First-principles data

[B3LYP-D4/C-PCM] the aqueous cleavage of the Si-O bond of Si(OSiH3)2F-OSiH3 (a cluster model of SiO2) by water (helped by H2SO4), 3 further explicit waters, etchant at 1 mol/L, its parts already together, associative path (remark: this method missed its lab check): Gibbs energy change at 25 °C on going from the structure at the foot of the ωB97M-V barrier to the one at its top = 74.3 kJ/mol
[B3LYP-D4/C-PCM] acidic hydrolysis of Si(OH)₃-OGe(OH)₃ (model cluster for the oxide of SiGe) at its Si–O bond using H₃O⁺ in aqueous medium, 3 further explicit waters, etchant at 1 mol/L, associative path (remark: this method missed its lab check; probably too high, as the hydronium must stay beside the bond): Gibbs energy change at 25 °C on going from the structure at the foot of the ωB97M-V barrier to the one at its top = 85.7 kJ/mol
[B3LYP-D4/C-PCM] the aqueous cleavage of the Si-O bond of Si(CH3)(OH)2-OSiH3 (a cluster model of a low-k organosilicate) by water (helped by F⁻), 3 further explicit waters, etchant at 1 mol/L, associative path (remark: this method missed its lab check; a lower path may exist): Gibbs energy change at 25 °C on going from the structure at the foot of the ωB97M-V barrier to the one at its top = 104.4 kJ/mol
[B3LYP-D4/C-PCM] attack of HF(aq) that breaks the Si–N bond of SiH(OH)₂-NHSiH₃ (a cluster representing silicon nitride), 3 further explicit waters, etchant at 1 mol/L, associative path (remark: this method missed its lab check; ωB97M-V's Si-N barriers are far below those from measured etch rates): Gibbs energy change at 25 °C on going from the structure at the foot of the ωB97M-V barrier to the one at its top = 56.5 kJ/mol